DFT results

- ZrSi2C3 (P3m1, #156): SevenNet-0 (machine-learned potential) (remark: without LO-TO splitting) top zone-centre optical mode 848 cm⁻¹
- wurtzite BeS (P63mc, #186): DFT-PBEsol (remark: without LO-TO splitting) top zone-centre optical mode 611 cm⁻¹
- Co2VTi (Pmm2, #25): SevenNet-0 (machine-learned potential) (remark: without LO-TO splitting) top zone-centre optical mode 222 cm⁻¹
- AlP (R-3m, #166), on the lattice of GaP: DFT-PBE (remark: without LO-TO splitting) top zone-centre optical mode 466 cm⁻¹